First-principles data

formula; space group; system; method; remark; result
ordered W₀.₅Mo₀.₅Pd₂; P4/mmm; sheared by +3% between the [001] and [110] axes; MACE-MPA-0 (machine-learned potential); -; "E(ε) − E(0) 4.497 meV/atom; stress in shear 3.129 GPa"
TiVIr₆; P6̄m2; at a pressure of 20 GPa; r2SCAN; -; computed VBM–CBM gap 0.00 eV
Hg₃STe₂; Imm2; -; PET-OMAD-S (machine-learned potential); -; incompressibility 45 GPa
Zn2STe; I-42d; -; PET-MAD-S 1.6+D3(BJ) (machine-learned potential); -; mean atomic volume 23.3 Å³ per atom
HfRuGe; Pnma; under biaxial strain of -0.5% in the (100) plane; SOGGA; -; electronic DOS in a window of about ±0.4 eV centered on the Fermi energy 0.447 states/eV per atom
CsZn₂I₅; C2; -; TASK; -; CBM effective mass 0.93 m₀
Ge2SiN4; I-42d; -2% uniaxial strain along [001]; r2SCAN; -; "median photon energy hν for optical transitions 9.399 eV; E(ε) − E(0) 2.935 meV/atom; axial stress under uniaxial loading (tensile positive) -4.202 GPa"
C4H4O2; P21; at 1.5 GPa; PBEsol+D3(BJ); -; CBM effective mass 1.71 m₀
Rb₂SeCl₆; Fm3̄m; -; HSE06; -; ΔEf -1.14 eV atom⁻¹
RbAuF₆; R3̄m; -; PET-MAD-S 1.6 (machine-learned potential); -; incompressibility 18 GPa
trirutile Ta₂VO₆; -; (001) plane strained biaxially by +3%, remaining dimensions unchanged; LDA; not the ground state; net spin moment 0.33 μB/atom
La2TaNbN4O2; Pm; -; LAK; -; CBM effective mass 0.92 m₀
C₂₈H₁₈P₆; P1̄; -; r2SCAN+D3(BJ); doubtful; CBM effective mass 0.56 m₀
Sc₂CI₂; P3̄m1; under biaxial strain of -0.5% in the (0001) plane; r2SCAN+D3(BJ); -; "E(ε) − E(0) 0.744 meV/atom; mean in-plane stress σ∥ (positive = tensile) -0.953 GPa"
Y₂SnTe₄; Cm; at a pressure of 1.5 GPa; TASK; doubtful; CBM effective mass 0.42 m₀
ordered Zr₀.₅Ti₀.₅PdSi; R3m; -; r2SCAN; -; mean atomic volume 17.7 Å³ per atom